Computed values

Calculations on the hafnium tin sulfide HfSnS4 in P-4m2 with PBE yield a ΔHf of -0.89 eV atom⁻¹.
Calculations on the scandium gallium oxide ScGaO3 in Cm with LDA yield a ΔHf of -2.94 eV atom⁻¹.
With PBE, we obtain for ordered Ti0.5Hf0.5C in P63mc a ΔHf of -0.43 eV atom⁻¹.
With revPBE, we obtain for the Ag-In compound Ag2In in P63/mmc a ΔHf of -0.01 eV atom⁻¹.
Calculations on the lithium copper zirconium sulfide LiCuZr4S8 in F-43m with PBE yield a ΔHf of -1.48 eV atom⁻¹.
With SevenNet-0 (machine-learned potential), we obtain for ordered SrHf0.5Ti0.5O3 in P4/mbm a ΔHf of -3.30 eV atom⁻¹.
Calculations on Au2FI in Amm2 with PBEsol+D3(BJ) (remark: doubtful: it includes the strain energy of another functional's geometry) yield a ΔHf of -0.31 eV atom⁻¹.
With PBEsol, we obtain for ordered YAl0.5In0.5N2 in R3m a ΔHf of -1.11 eV atom⁻¹.
With PBE, we obtain for TaSb2VO10 in Amm2 (remark: doubtful: it includes the strain energy of another functional's geometry) a ΔHf of -1.62 eV atom⁻¹.
Calculations on the Ta-Mo-Co compound TaMoCo2 in Cmmm with PBEsol yield a ΔHf of -0.06 eV atom⁻¹.
With PBE+D3(BJ)+SOC, we obtain for Sb2SeTe2 in R3m (remark: doubtful: it includes the strain energy of another functional's geometry) a ΔHf of -0.16 eV atom⁻¹.
Calculations on the zinc aluminum zirconium nitride ZnAl2ZrN4 in Pm with PBEsol yield a ΔHf of -1.15 eV atom⁻¹.
With MACE-MPA-0 (machine-learned potential), we obtain for the zinc tin oxide ZnSnO2 in P21/m (remark: doubtful: it includes the strain energy of another functional's geometry) a ΔHf of -1.32 eV atom⁻¹.
With SCAN, we obtain for ordered AlAs0.5Sb0.5 in R3m (remark: doubtful: it includes the strain energy of another functional's geometry) a ΔHf of -0.36 eV atom⁻¹.
Calculations on BAlAsSb in P3m1 with r2SCAN+rVV10 yield a ΔHf of -0.03 eV atom⁻¹.
With PBE, we obtain for Sc5Fe2In4 in Pbam a ΔHf of -0.33 eV atom⁻¹.
With PET-OMat-S (machine-learned potential), we obtain for the Re-V-Pt compound Re3V3Pt2 in P-6m2 a ΔHf of -0.24 eV atom⁻¹.
With r²SCAN, we obtain for ordered Sn0.5Ge0.25Si0.25O2 in Cmm2 a ΔHf of -2.03 eV atom⁻¹.
Calculations on InPS3 in Immm with rev-vdW-DF2 (remark: doubtful: it includes the strain energy of another functional's geometry) yield a ΔHf of -0.35 eV atom⁻¹.
Calculations on GeSn2 in I-4m2 with LDA yield a ΔHf of 0.05 eV atom⁻¹.
With PBE, we obtain for ordered GeS1.5Se0.5 in Imm2 (remark: doubtful: it includes the strain energy of another functional's geometry) a ΔHf of -0.15 eV atom⁻¹.
With LDA, we obtain for TaW3Se4Te4 in P3m1 (remark: doubtful: it includes the strain energy of another functional's geometry) a ΔHf of -0.31 eV atom⁻¹.
With LDA, we obtain for the tungsten tantalum sulfide WTaS4 in P-3m1 a ΔHf of -1.21 eV atom⁻¹.
With optB88-vdW, we obtain for Ta2VTiSi4 in Pmm2 (remark: doubtful: it includes the strain energy of another functional's geometry) a ΔHf of -0.24 eV atom⁻¹.
With PBE, we obtain for ordered GaP0.6As0.4 in Imm2 (remark: doubtful: it includes the strain energy of another functional's geometry) a ΔHf of -0.36 eV atom⁻¹.
Calculations on HMnO2 in Cmcm with PBEsol yield a ΔHf of -1.44 eV atom⁻¹. In experiments on HMnO2 (monoclinic, P21/c), the formation enthalpy is -577 kJ/mol, or -1.5 eV/atom (298 K).
Calculations on the hafnium molybdenum nitride HfMoN2 in P4/mmm with PBEsol (remark: doubtful: it includes the strain energy of another functional's geometry) yield a ΔHf of -1.07 eV atom⁻¹.
With MACE-MPA-0 (machine-learned potential), we obtain for tetragonal SnO (started as P4/nmm) (remark: doubtful: it includes the strain energy of another functional's geometry) a ΔHf of -1.41 eV atom⁻¹. In experiments on it, the formation enthalpy is -285.8 kJ/mol (298 K).
Calculations on Ca6Sb3Br2Cl in P31m with PET-OMAD-S (machine-learned potential) yield a ΔHf of -1.45 eV atom⁻¹.
With rev-vdW-DF2, we obtain for Al2B4N5P in Amm2 a ΔHf of -0.61 eV atom⁻¹.
Calculations on HgC2Se2 in Pc with PET-OMAD-S (machine-learned potential) yield a ΔHf of 0.60 eV atom⁻¹.
Calculations on the yttrium cobalt boride YCo4B in P6/mmm with PBEsol yield a ΔHf of -0.33 eV atom⁻¹.